First-principles data

With r2SCAN, we obtain for BaSrLa2V2O8 (Amm2, no. 38) a net spin moment of 0.29 μB per atom. With r2SCAN, we obtain for Co3RuAg6Cu6 (Pm, no. 6) (remark: doubtful) an enthalpy of formation of 0.26 eV per atom. With MS-B86bl, we obtain for a neutral iridium-on-gallium antisite defect (IrGa) in Hf5IrGa2 (Fmmm, no. 69) (calculated in a cell of 32 atoms) a density of states within about 0.4 eV of the Fermi energy of 0.972 states/eV per atom. With MACE-MPA-0 (machine-learned potential), we obtain for a silicon dopant on a gallium site (SiGa) (9-fold site) in LaPt6Ga4 (P-6m2, no. 187) (1 in every 12 substituted) a substitution energy of -0.51 eV. With rVV10, we obtain for a phosphorus dopant on an antimony site (PSb) in SnSbTe3 (P21/m, no. 11) (1 in every 8 substituted) a density of states within about 0.4 eV of the Fermi energy of 0.482 states/eV per atom. With PBEsol, we obtain for Ni7Ge (P-6m2) a total spin moment per cell of 4.943 μB and a maximum local spin moment of 0.563 μB. With PBEsol, we obtain for an Au5Cu2(110) slab (C2/c, no. 15) (8.9 Å thick film) (remark: doubtful) a density of states within about 0.2 eV of the Fermi energy of 0.264 states/eV per atom. With LDA, we obtain for Mo substituting for V in A15 V3Pd (Pm-3n) (16.7% Mo) a density of states within about 0.4 eV of the Fermi energy of 1.310 states/eV per atom. Calculations on Mo3VSeTe7 (P3m1, no. 156) with r2SCAN+rVV10 yield a maximum local spin moment of 1.200 μB. With r2SCAN+D3(BJ)-ATM+SOC, we obtain for neutral hydrogen in an interstitial position (H(i)) in Pt3Ag5 (R-3m, no. 166) (32-atom supercell, Pt-rich conditions) (remark: doubtful) a formation energy E_f of -0.03 eV. With MACE-MPA-0 (machine-learned potential), we obtain for CrFePd3Pt3 (Amm2, no. 38) a volume of 15.0 Å3/atom. Calculations on a SrSnS2(010) slab (P21/m, no. 11) (6.2 Å thick film) with GW (G0W0 from r2SCAN) yield a calculated band gap Eg of 2.13 eV. With rev-vdW-DF2, we obtain for dititanium carbide (P-3m1, no. 164) (remark: doubtful: it includes the strain energy of another functional's geometry) an enthalpy of formation of -0.67 eV per atom. Calculations on the (10-10) surface of TaCrN (P31m) (17.5 Å film) with PBEsol+DMFT (remark: doubtful: the result may owe much to the strain of another method's geometry) yield a largest long-lived d-shell local moment in the paramagnetic state of 1.132 μB, a largest unscreened (instantaneous) d-shell local moment of 2.288 μB and a quasiparticle mass enhancement of 1.613. With PBEsol, we obtain for In3GaAl2N3AsP2 (P1) an enthalpy of formation of -0.19 eV per atom. With PET-OMat-S (machine-learned potential), we obtain for Nb5Cu (P4/mmm, no. 123) an elastic stiffness constant C44 of 18.58 GPa, a νH of 0.415, a polycrystalline longitudinal elastic wave velocity vl of 4.984 km/s, a transverse elastic wave velocity in the polycrystal of 1.901 km/s and a Debye temperature from elastic wave velocities of 248.1 K.